Computed values

Calculations on ZrNi3As2 (C2/m) with r2SCAN+rVV10 yield a shear modulus of 62 GPa and a tensile modulus of 167 GPa.
Calculations on Sc3Zr2In3 (P63/mcm) with DFT (r2SCAN) yield a shear modulus of 40 GPa and a tensile modulus of 102 GPa.
Calculations on Zr3Nb6C8 (P-31m) with DFT (r2SCAN) yield a shear modulus of 174 GPa and a tensile modulus of 421 GPa.
With DFT (r2SCAN), we obtain for AgTaWO6 (Ima2) a shear modulus of 49 GPa and a tensile modulus of 128 GPa.
With r2SCAN+U, we obtain for TaMnO4 (P-1) a shear modulus of 81 GPa and a tensile modulus of 211 GPa.
Calculations on TaTe4 (P4/mcc) with DFT-PBEsol yield a shear modulus of 21 GPa and a tensile modulus of 53 GPa.
With DFT (r2SCAN), we obtain for IrNi2V (I-4m2) a shear modulus of 120 GPa and a tensile modulus of 313 GPa.
With DFT (r2SCAN), we obtain for InNd4Se3 (I4/mmm) a shear modulus of 39 GPa and a tensile modulus of 97 GPa.
Calculations on Sn2AsTe4 (C2/m) with r2SCAN+rVV10 yield a shear modulus of 15 GPa and a tensile modulus of 40 GPa.
Calculations on Zr6O (P-31m) with DFT-PBEsol yield a shear modulus of 53 GPa and a tensile modulus of 138 GPa.
With r2SCAN+rVV10, we obtain for Sr2As2S5 (Pca21) a shear modulus of 20 GPa and a tensile modulus of 50 GPa.
With DFT (r2SCAN), we obtain for Ti6HfN7 (R-3) a shear modulus of 189 GPa and a tensile modulus of 465 GPa.